compound  case  functional  remark  result
gas-phase reaction SiCl2(NH2)2 → SiCl2(NH2) + NH2  -  PBE0-D3(BJ)  not checked against measurements  bond dissociation enthalpy at 298 K 447.6 kJ/mol; reaction entropy at 298 K and 1 bar 174 J/(mol K)
gas-phase reaction TeCl(NEtMe) → TeCl + NEtMe  -  r²SCAN-D4//PBE0-D3(BJ)  not checked against measurements; spin-orbit coupling is treated only roughly  bond dissociation enthalpy at 298 K 175.4 kJ/mol
gas-phase reaction ZnCl(NHtBu) → ZnCl + NHtBu  -  PBE0-D3(BJ)  not checked against measurements  bond dissociation enthalpy at 298 K 302.3 kJ/mol; reaction entropy at 298 K and 1 bar 163 J/(mol K)
the gas-phase reaction Ga(guan) → Ga + guan  guan: N,N'-diisopropyl-2-dimethylamidoguanidinato  CCSD(T)//PBE0-D3(BJ)  not checked against measurements; the program warned about an electronic state  bond dissociation enthalpy at 298 K 384.5 kJ/mol
the gas-phase reaction ReO3(OMe) → ReO3 + OMe  -  CCSD(T)//PBE0-D3(BJ)  not checked against measurements  bond dissociation enthalpy at 298 K 400.8 kJ/mol
gas-phase reaction WF5(SH) → WF5 + SH  -  ωB97M(2)//PBE0-D3(BJ)  not checked against measurements  bond dissociation enthalpy at 298 K 236.0 kJ/mol
gas-phase reaction SiH3(SiMe3) → SiH3 + SiMe3  -  PBE0-D3(BJ)  -  bond dissociation enthalpy at 298 K 317.0 kJ/mol; reaction entropy at 298 K and 1 bar 163 J/(mol K)
gas-phase reaction AlMe2(NHMe) → AlMe2 + NHMe  -  CCSD(T)//PBE0-D3(BJ)  not checked against measurements  bond dissociation enthalpy at 298 K 427.9 kJ/mol
gas-phase reaction Co(CO)2(NO)(N2) → Co(CO)2(NO) + N2  -  ωB97M(2)//PBE0-D3(BJ)  this method missed its lab check; the functionals disagree widely  bond dissociation enthalpy at 298 K 115.6 kJ/mol
gas-phase reaction GaCl2(NHiPr) → GaCl2 + NHiPr  -  CCSD(T)//PBE0-D3(BJ)  not checked against measurements  bond dissociation enthalpy at 298 K 351.3 kJ/mol
the gas-phase reaction GaMe2 → GaMe + Me  -  ωB97M-V//PBE0-D3(BJ)  not checked against measurements  bond dissociation enthalpy at 298 K 136.3 kJ/mol; Gibbs energy of reaction at 298 K and 1 bar 100 kJ/mol; Gibbs energy of reaction at 500 K and 1 bar 73 kJ/mol; Gibbs energy of reaction at 700 K and 1 bar 45 kJ/mol
gas-phase reaction BH3(OH2) → BH3 + H2O  -  r²SCAN-D4//PBE0-D3(BJ)  this method missed its lab check  bond dissociation enthalpy at 298 K 58.6 kJ/mol
the gas-phase reaction BCl2(OiPr) → BCl2 + OiPr  -  ωB97M-V//PBE0-D3(BJ)  not checked against measurements  bond dissociation enthalpy at 298 K 579.8 kJ/mol; Gibbs energy of reaction at 298 K and 1 bar 525 kJ/mol; Gibbs energy of reaction at 500 K and 1 bar 487 kJ/mol; Gibbs energy of reaction at 700 K and 1 bar 449 kJ/mol
gas-phase reaction GaF3(OMe2) → GaF3 + Me2O  -  ωB97M-V//PBE0-D3(BJ)  this method missed its lab check  bond dissociation enthalpy at 298 K 124.7 kJ/mol; Gibbs energy of reaction at 298 K and 1 bar 82 kJ/mol; Gibbs energy of reaction at 500 K and 1 bar 51 kJ/mol; Gibbs energy of reaction at 700 K and 1 bar 22 kJ/mol
gas-phase reaction Mg(acac)2(PH3) → Mg(acac)2 + PH3  acac: acetylacetonato  ωB97M-V//PBE0-D3(BJ)  not checked against measurements; a ligand is only loosely held  bond dissociation enthalpy at 298 K 11.3 kJ/mol; Gibbs energy of reaction at 298 K and 1 bar -21 kJ/mol; Gibbs energy of reaction at 500 K and 1 bar -46 kJ/mol; Gibbs energy of reaction at 700 K and 1 bar -71 kJ/mol
the gas-phase reaction Ni(CO)3(NH3) → Ni(CO)2(NH3) + CO  -  ωB97M(2)//PBE0-D3(BJ)  this method missed its lab check  bond dissociation enthalpy at 298 K 138.4 kJ/mol
gas-phase reaction Ti(NMe2)3(NC4H8) → Ti(NMe2)3 + NC4H8  NC4H8: pyrrolidino  PBE0-D3(BJ)  not checked against measurements  bond dissociation enthalpy at 298 K 310.3 kJ/mol; reaction entropy at 298 K and 1 bar 177 J/(mol K)
gas-phase reaction Sr(nacnac)2 → Sr(nacnac) + nacnac  nacnac: N,N'-dimethyl-2,4-pentanediiminato  r²SCAN-D4//PBE0-D3(BJ)  not checked against measurements  bond dissociation enthalpy at 298 K 369.8 kJ/mol
gas-phase reaction Cu(EtCp)2 → Cu(EtCp) + EtCp  -  PBE0-D3(BJ)  not checked against measurements; the functionals disagree widely  bond dissociation enthalpy at 298 K 214.8 kJ/mol; reaction entropy at 298 K and 1 bar 195 J/(mol K)
gas-phase reaction HfCpH3 → HfCpH2 + H  -  CCSD(T)//PBE0-D3(BJ)  not checked against measurements  bond dissociation enthalpy at 298 K 331.7 kJ/mol
the gas-phase reaction CF2 → CF + F  -  CCSD(T)//PBE0-D3(BJ)  -  bond dissociation enthalpy at 298 K 511.8 kJ/mol
gas-phase reaction SnH3(iBu) → SnH3 + iBu  -  r²SCAN-D4//PBE0-D3(BJ)  -  bond dissociation enthalpy at 298 K 246.1 kJ/mol
the gas-phase reaction SnMe3(OMe) → SnMe3 + OMe  -  CCSD(T)//PBE0-D3(BJ)  not checked against measurements  bond dissociation enthalpy at 298 K 349.4 kJ/mol
gas-phase reaction CuCp(C2Me2) → CuCp + butyne  C2Me2: 2-butyne, butyne: 2-butyne  r²SCAN-D4//PBE0-D3(BJ)  this method missed its lab check  bond dissociation enthalpy at 298 K 208.3 kJ/mol
gas-phase reaction HfCl2 → HfCl + Cl  -  PBE0-D3(BJ)  not checked against measurements; spin-orbit coupling is treated only roughly  bond dissociation enthalpy at 298 K 519.0 kJ/mol; reaction entropy at 298 K and 1 bar 117 J/(mol K)
gas-phase reaction SiH2Cl2 → SiH2Cl + Cl  -  ωB97M(2)//PBE0-D3(BJ)  -  bond dissociation enthalpy at 298 K 463.3 kJ/mol
the gas-phase reaction Ge(OSiMe3)4 → Ge(OSiMe3)3 + OSiMe3  -  r²SCAN-D4//PBE0-D3(BJ)  not checked against measurements  bond dissociation enthalpy at 298 K 440.6 kJ/mol
the gas-phase reaction AsMe2(CF3) → AsMe2 + CF3  -  PBE0-D3(BJ)  -  bond dissociation enthalpy at 298 K 267.4 kJ/mol; reaction entropy at 298 K and 1 bar 181 J/(mol K)
gas-phase reaction LaCl3(OH2) → LaCl3 + H2O  -  CCSD(T)//PBE0-D3(BJ)  not checked against measurements  bond dissociation enthalpy at 298 K 95.8 kJ/mol
the gas-phase reaction PMe2(vinyl) → PMe2 + vinyl  -  r²SCAN-D4//PBE0-D3(BJ)  not checked against measurements  bond dissociation enthalpy at 298 K 320.9 kJ/mol
gas-phase reaction SiH3(NSi2H6) → SiH3 + NSi2H6  NSi2H6: disilylamido  ωB97M(2)//PBE0-D3(BJ)  not checked against measurements  bond dissociation enthalpy at 298 K 463.2 kJ/mol
gas-phase reaction BHEt2 → BHEt + Et  -  ωB97M-V//PBE0-D3(BJ)  not checked against measurements  bond dissociation enthalpy at 298 K 426.8 kJ/mol; Gibbs energy of reaction at 298 K and 1 bar 369 kJ/mol; Gibbs energy of reaction at 500 K and 1 bar 329 kJ/mol; Gibbs energy of reaction at 700 K and 1 bar 289 kJ/mol